Computed values

Formula & Symmetry & System & Functional & Result \\
\hline
Sc2SbSe & No. 187 & Sb-121 Moessbauer spectrometry & DFT (r2SCAN) & Sb isomer shift relative to InSb 1.52 mm/s; antimony nuclear quadrupole coupling e²Qq -0.38 mm/s; electric field gradient (EFG) V_zz at antimony nuclei 0.87 ×10²¹ V/m²; asymmetry parameter of the electric field gradient at Sb 0.00 \\
C11H11N5O5 & No. 2 & - & r2SCAN+rVV10 & electron density-of-states effective mass 8.1 mₑ; effective density of states for electrons at T = 300 K 5.7e+20 cm^-3; energy offset of the second conduction band from the first 0.04 eV; hole effective mass 11 mₑ; hole density-of-states effective mass 8.7 mₑ; N_v at 300 K 6.4e+20 cm^-3 \\
intermetallic LaYCu4 & No. 71 & - & DFT (r2SCAN) & Cu–Cu nearest-neighbor distance 2.45 Å; shortest Y–Cu distance 3.04 Å; shortest La–Cu distance 3.05 Å \\
SrPuO4 (strontium plutonium oxide) & No. 12 & - & r2SCAN+U & net magnetization 0.28 T \\